Computed values

| formula | symmetry | method | formation energy per atom [eV/atom] |
|---|---|---|---|
| Ti10Sb6P | P-31m | r2SCAN meta-GGA | -0.72 |
| orthorhombic Pd2AcSr | Amm2 | r2SCAN meta-GGA | -0.74 |
| tetragonal RuMn3La4Si4 | P-4m2 | r2SCAN meta-GGA | -0.64 |
| Y5NiIr4 | P4/mmm | r2SCAN meta-GGA | -0.76 |
| monoclinic Ir7Co3 | C2/m | r2SCAN meta-GGA | 0.04 |
| monoclinic RhCoAs2 | P21/m | r2SCAN meta-GGA | -0.36 |
| Sc2CoGa8 | P4/mmm | r2SCAN meta-GGA | -0.47 |
| Ba2Al7Si | P-4m2 | r2SCAN meta-GGA | -0.26 |
| monoclinic BiEuRa2O6 | C2/m | r2SCAN meta-GGA | -2.42 |
| tetragonal Au2NpSi2 | I4/mmm | r2SCAN meta-GGA | -0.52 |
| rhombohedral RhBa8As3Br4 | R-3m | r2SCAN+rVV10 | -1.70 |
| RbAgBiCl6 | C2 | r2SCAN+rVV10 | -1.24 |
| tetragonal Bi4Ni4ZrHf2 | I-42m | r2SCAN meta-GGA | -0.39 |
| Ti2PtAl3 | Cmmm | r2SCAN meta-GGA | -0.72 |
| trigonal Co3MnGe2 | P-3m1 | r2SCAN meta-GGA | -0.16 |
| Cs3Cd2MnF9 | P-3m1 | r2SCAN+U | -2.84 |